DFT results

When melt-quenched amorphous HfAlSiOx (Hf:Al:Si = 59:35:6) is calculated with DFT (r2SCAN) (remark: a learned potential made the glass), the static dielectric constant is 15.1. When amorphous In92Mg8 oxide is calculated with r2SCAN+rVV10 (remark: a learned potential made the glass), the mass density (ρ) is 6.711 g/cm3, the Young's modulus of elasticity is 115 GPa, the mean cation coordination number is 5.56, the average bond length is 2.153 Å and the energy of formation is -1.85 eV atom⁻¹. We ran r2SCAN+rVV10 on melt-quenched amorphous Ge–As–Te (5 at.% Ge, 45 at.% As and 50 at.% Te) (remark: a learned potential made the glass) and found that its mass density (ρ) is 5.231 g/cm3, its Young's modulus of elasticity is 18.2 GPa, its mean coordination number (MCN) is 2.60, its average bond length is 2.614 Å and its energy of formation is 0.103 eV atom⁻¹. When amorphous C50Si50 at 2.720 g/cm³ is calculated with DFT (r2SCAN) (remark: a learned potential made the glass), the static dielectric constant is 12.9. We ran DFT (r2SCAN) on amorphous Fe59B23Zr18 (remark: a learned potential made the glass) and found that its mass density (ρ) is 7.046 g/cm3, its mean coordination number (MCN) is 11.8, its average bond length is 2.576 Å and its energy of formation is -0.0703 eV atom⁻¹. When amorphous Si50Na31Ti19 oxide is calculated with DFT (r2SCAN) (remark: a learned potential made the glass), the static dielectric constant is 7.26. We ran r2SCAN with HSE06's shift on amorphous Si63Y25Al12 oxide (remark: a learned potential made the glass) and found that its calculated optical band gap (Tauc) is 6.66 eV and its refractive index at a wavelength of 633 nm is 1.622. We ran r2SCAN+rVV10 on melt-quenched amorphous Ag–Ge–Te (19 at.% Ag, 20 at.% Ge and 61 at.% Te) (remark: a learned potential made the glass) and found that its mass density (ρ) is 6.261 g/cm3, its Young's modulus of elasticity is 30.5 GPa, its mean coordination number (MCN) is 3.57, its average bond length is 2.786 Å and its energy of formation is 0.0315 eV atom⁻¹. When amorphous La69Si31 oxide is calculated with DFT (r2SCAN) (remark: a learned potential made the glass), the static dielectric constant is 18.6. When melt-quenched amorphous SiAlLiOx (Si:Al:Li = 61:24:15) is calculated with r2SCAN with HSE06's shift (remark: a learned potential made the glass), the calculated optical band gap (Tauc) is 6.71 eV and the refractive index at a wavelength of 633 nm is 1.510. We ran a learned potential on melt-quenched amorphous Si–As–Te (10 at.% Si, 14 at.% As and 76 at.% Te) and found that its mass density (ρ) is 5.256 g/cm3, its number of atoms per unit volume is 28.70 atoms/nm³ and its average CN is 2.552. When melt-quenched amorphous Al-La-Y-O-N (cation ratio Al:La:Y = 88:6:6, N/(N+O) = 0.29) is calculated with r2SCAN with HSE06's shift (remark: a learned potential made the glass), the refractive index at a wavelength of 633 nm is 1.848.